Q: What does r²SCAN+rVV10//rev-vdW-DF2 give for (CH3)3CNH2 adsorbed on Ir(111) precovered with 2.5 Me-amd per nm² (1.61 nm² cell, Me-amd: N,N'-dimethylacetamidinate) (remark: the same calculation in rev-vdW-DF2 missed its lab check on clean surfaces; the clean surface's cell may differ in width)?
A: The change in adsorption energy from the clean surface (positive if weaker) is 0.58 eV.